Simulation summary

TiNaKF<sub>6</sub> in #149, neutral Cu<sub>i</sub> center, supercell size: 27 atoms by LAK → total spin moment per cell 1 Bohr magnetons, largest atomic spin magnetic moment 0.463 Bohr magnetons
Ba<sub>2</sub>Ca<sub>2</sub>PBiO in #107, neutral Vac<sub>P</sub> center, supercell size: 35 atoms by r2SCAN (remark: doubtful) → total spin moment per cell 0.500 Bohr magnetons, largest atomic spin magnetic moment 0.022 Bohr magnetons
monoclinic HfO<sub>2</sub>, As<sub>O</sub> center (3-fold site), site fraction 1/16 by r2SCAN → total spin moment per cell 1 Bohr magnetons, largest atomic spin magnetic moment 0.415 Bohr magnetons
Bi<sub>2</sub>Se<sub>3</sub> in #167, Ti<sub>Bi</sub> center, site fraction 1/12 by PBEsol → total spin moment per cell 1 Bohr magnetons, largest atomic spin magnetic moment 0.571 Bohr magnetons
ZnCu<sub>2</sub>I<sub>4</sub> in #111, neutral Cu<sub>i</sub> center, supercell size: 28 atoms by PBEsol+D3(BJ) → total spin moment per cell 0.926 Bohr magnetons, largest atomic spin magnetic moment 0.175 Bohr magnetons
Zr<sub>3</sub>GeO<sub>8</sub> in #121, C<sub>O</sub> center (4-fold site), site fraction 1/16 by PBEsol → total spin moment per cell 2 Bohr magnetons, largest atomic spin magnetic moment 0.908 Bohr magnetons
HfSrO<sub>3</sub> in #63, Ag<sub>Sr</sub> center (4-fold site), site fraction 1/8 by r2SCAN+D3(BJ) → total spin moment per cell 1 Bohr magnetons, largest atomic spin magnetic moment 0.337 Bohr magnetons
WHfO<sub>5</sub> in #6, neutral Vac<sub>W</sub> center (site 2 of 2), supercell size: 28 atoms by PBEsol (remark: doubtful: the cell isn't fully relaxed) → total spin moment per cell 5.984 Bohr magnetons, largest atomic spin magnetic moment 0.617 Bohr magnetons
WSnO4 in P213, Al substituting for Sn, 1 in 4 by rSCAN → total spin moment per cell 1 Bohr magnetons, largest atomic spin magnetic moment 0.226 Bohr magnetons
Mg3BN3 in P4/mmm, Hg substituting for B, 1 in 8 by PBEsol (remark: doubtful) → total spin moment per cell 1 Bohr magnetons, largest atomic spin magnetic moment 0.115 Bohr magnetons
SrBaNCl in #160, neutral Vac<sub>Ba</sub> center, supercell size: 28 atoms by r2SCAN → total spin moment per cell 2 Bohr magnetons, largest atomic spin magnetic moment 0.595 Bohr magnetons
CsSbCl<sub>6</sub> in #148, neutral Vac<sub>Cs</sub> center, supercell size: 32 atoms by rMS-RPBEl → total spin moment per cell 1.006 Bohr magnetons, largest atomic spin magnetic moment 0.041 Bohr magnetons